First-principles data

We ran EAM (force field) on the (111) surface of L12 AuCu3 (Pm-3m) (10.7 Å film) and found that its surface energy is 1.32 J/m².
When the RuCuAl2 (110) surface (P4/mmm) (6.4 Å thick layer) is calculated with BLYP (remark: doubtful: it includes the strain energy of another functional's geometry), the surface energy is 1.10 J/m².
We ran PET-OMat-S+D3(BJ) (machine-learned potential) on the ordered In0.6Al0.4P0.8Sb0.2 (010) surface (Cm) (8.2 Å thick layer) and found that its surface energy is 0.78 J/m².
We ran PBE on the (010) surface of PtCuAl (Ima2) (6.5 Å film) and found that its surface energy is 1.16 J/m².
We ran PBEsol on the α-MoGe2 (010) surface (3.5 Å thick layer) (remark: doubtful: it includes the strain energy of another functional's geometry) and found that its surface energy is 1.91 J/m².
When the (100) surface of TiNiSi2 (Pmn21) (7.6 Å film) is calculated with PET-MAD-S 1.6 (machine-learned potential), the surface energy is 1.62 J/m².
We ran PBEsol on the GeSi2N4 (010) surface (P21/m) (7.4 Å thick layer) and found that its surface energy is 2.62 J/m².
We ran r²SCAN on the SnPb2Se2Te (100) surface (Immm) (6.5 Å thick layer) (remark: doubtful: it includes the strain energy of another functional's geometry) and found that its surface energy is 0.44 J/m².
We ran PBEsol on the ordered CdSe0.25Te0.75 (010) surface (Cm) (9.2 Å thick layer) (remark: doubtful: it includes the strain energy of another functional's geometry) and found that its surface energy is 0.30 J/m².
We ran PBE on the CuAl2-type CrSb2 (101) surface (10.8 Å thick layer) and found that its surface energy is 0.60 J/m².
We ran PBE on the Ti2SO (010) surface (Imm2) (12.2 Å thick layer) (remark: doubtful: it includes the strain energy of another functional's geometry) and found that its surface energy is 0.99 J/m².
When the ordered Sc0.6Ga0.4N (001) surface (C2/m) (19.7 Å thick layer) is calculated with PBE (remark: doubtful: it includes the strain energy of another functional's geometry), the surface energy is 1.76 J/m².